r²SCAN+rVV10 gives the band of the C-H stretch of CH bonded to C and Si (2 modes per cell) at the reacting site after the step C2H2(g) → C2H2* (at the two atoms of one dimer (bare Si and bare Si)) on otherwise H-terminated Si(001)-2×1 (2.4 nm² supercell) (remark: the product may have lower forms) a harmonic wavenumber (intensity-weighted mean) of 3108 cm-1, an anharmonic wavenumber (Morse estimate) of 2975 cm-1 and a harmonic wavenumber with D in place of H of 2306 cm-1.